Formula, Symmetry, System, Functional, Remark, Result
baddeleyite-type hafnium dioxide, -, "interstitial F adjacent to a Nb dopant on a Hf site, charge -2, spin 1, about C1 symmetry, nucleus: Nb with 7 O at 2.07 to 2.33 Å, part of the defect and with the most spin", HSE06, "transition-metal guests' couplings missed their lab check; much of the isotropic part may be the PAW potential's error; the PAW potential put a test molecule's isotropic part far off; the orbital term is left out, and may be large", isotropic ⁹³Nb hyperfine coupling a -236 MHz
baddeleyite (zirconium oxide), -, "interstitial H adjacent to a Nb dopant on a Zr site, charge -1, spin 1/2, about C1 symmetry, nucleus: Nb with 1 H at 1.77 Å and 7 O at 2.08 to 2.34 Å, part of the defect and with the most spin", r2SCAN on HSE06 geometries, "transition-metal guests' couplings missed their lab check; much of the isotropic part may be the PAW potential's error; the PAW potential put a test molecule's isotropic part far off; the orbital term is left out, and may be large; in a test radical the isotropic part was over 25% off the all-electron value", isotropic ⁹³Nb hyperfine coupling a -319 MHz
wurtzite gallium(III) nitride, "P63mc, No. 186", "Nb dopant on a Ga site, charge +1, spin 1/2, about C1 symmetry, nucleus: Nb with 4 N at 1.98 to 2.05 Å, part of the defect and with the most spin", r2SCAN on HSE06 geometries, "transition-metal guests' couplings missed their lab check; much of the isotropic part may be the PAW potential's error; the PAW potential put a test molecule's isotropic part far off; the orbital term is left out, and may be large; in a test radical the isotropic part was over 25% off the all-electron value", isotropic ⁹³Nb hyperfine coupling a -228 MHz
4H-carborundum, -, "Nb dopant on a Si site, 4H polytype, charge -1, spin 1, on the quasi-cubic site of Si, about C3v symmetry, nucleus: Nb with 5 C at 2.08 to 2.78 Å, part of the defect and with the most spin", DD-PBE0 on HSE06 geometries, "transition-metal guests' couplings missed their lab check; much of the isotropic part may be the PAW potential's error; the PAW potential put a test molecule's isotropic part far off; the orbital term is left out, and may be large", isotropic ⁹³Nb hyperfine coupling a -112 MHz
rutile stannic oxide, "P42/mnm, No. 136", "Nb dopant on a Sn site adjacent to a Ga dopant on a Sn site, charge +1, spin 1/2, about Cs symmetry, nucleus: Nb with 6 O at 1.86 to 2.09 Å, part of the defect, 4.81 Å from the atom with the most spin", PBEsol on HSE06 geometries, transition-metal guests' couplings missed their lab check, isotropic ⁹³Nb hyperfine coupling a -0.16 MHz; axial ⁹³Nb hyperfine coupling b (A∥ = a + 2b) 0.08 MHz